Simulation summary

compound  symmetry  system  theory  V/N [Å³/atom]
InAl5N6  Cm  -0.5% uniaxial strain along [100]  GGA-PBEsol  11
SnSi3O8  C2  -  rigid-ion Morse (force field)  15
cubic SnZrBa₂O₆  Fm3̄m  +1% biaxial strain in the (001) plane  GGA-PBE  15
monoclinic Sn₃GeSi₂N₈  Pm  +0.75% biaxial strain in the (010) plane  GGA-PBEsol  14